DFT results

When a neutral vacancy on the nitrogen sublattice (V(N)) (site 1 of 2) in tetragonal Hf₄CN₃ (I4/mmm) (calculated in a cell of 32 atoms) is calculated with PBEsol, the D(E) averaged from about 0.4 eV below to about 0.4 eV above E_F is 0.283 states/eV per atom. We ran PBE+D3(BJ) on the (010) orthorhombic AuCuSn₂ surface (Imm2) (slab thickness = 10.5 Å) and found that its work function is 4.52 eV.